* Heusler MnPd$_{2}$Sn, (110) surface, 8.9 Å thick film: r2SCAN+rVV10 (remark: doubtful) spin polarisation near the Fermi level -14.93 %
* tetragonal AgAu$_{4}$Mn in P4/mmm, (101) surface, 12.5 Å thick film: WC (remark: not the ground state; doubtful) spin polarisation near the Fermi level -17.79 %
* paramelaconite (Cu$_{4}$O$_{3}$), Mo incorporated on the Cu sublattice (MoCu) (2-fold site), 1 out of 16: SOGGA (remark: doubtful: the cells may be in different spin or electronic states, so their differences needn't come from the stated change) spin polarisation near the Fermi level 9.24 %, net spin moment of the cell 3.277 μB
* tetragonal Co$_{4}$Ga$_{5}$Rh in P4/mmm, (110) surface, 6.1 Å thick film: DFT (LDA) (remark: doubtful) spin polarisation near the Fermi level -1.36 %
* cubic perovskite strontium ferrate(IV), Ge incorporated on the Fe sublattice (GeFe), 25% Ge-doped: DFT-r2SCAN (remark: doubtful) spin polarisation near the Fermi level 63.85 %
* tetragonal MnMoNbTa in P4mm, (110) surface, 6.6 Å thick film: DFT-HSE06 (remark: doubtful) spin polarisation near the Fermi level -19.08 %
* tetragonal CaCo$_{2}$NSi$_{2}$ in I4/mmm, (100) surface, 3.7 Å thick film: DFT-PBEsol (remark: doubtful) spin polarisation near the Fermi level -39.78 %
* orthorhombic CoIn$_{2}$ in Fddd, (100) surface, 3.9 Å thick film: HISS (remark: doubtful) spin polarisation near the Fermi level 16.93 %
* rhombohedral F$_{6}$MgMo in R$\bar{3}$: DFT-r2SCAN spin polarisation near the Fermi level 100 %, largest spin moment on one atom 1.752 μB
* CrAg3S4 in I-42m, neutral Cr vacancy, 32-atom cell: DFT-HSE06 (remark: doubtful: the cells may be in different spin or electronic states, so their differences needn't come from the stated change) spin polarisation near the Fermi level -54.58 %, net spin moment of the cell 1.992 μB
* rhombohedral CoF$_{6}$In in R$\bar{3}$, neutral Co-on-In antisite (CoIn), supercell of 32 atoms: r2SCAN+rVV10 (remark: doubtful: the cell's symmetry or starting geometry may have kept it from a lower structure) spin polarisation near the Fermi level -97.28 %
* CrAg8 in I4/mmm: mBEEF (remark: doubtful) spin polarisation near the Fermi level -12.18 %